## single oxygen vacancy flanked by 2 N that substitute for 2 O, near the interface of amorphous HfO2 on amorphous In2O3, 0.0 Å into the amorphous HfO2 from interface 1
HISS results
remark: one site in one model; shallow levels aren't counted; the defect moves or rebonds away from this site; includes a wider rearrangement of the stack
stable charge with the Fermi level at the VBM of amorphous In2O3: 4 e
stable charge with the Fermi level at the CBM of amorphous In2O3: 3 e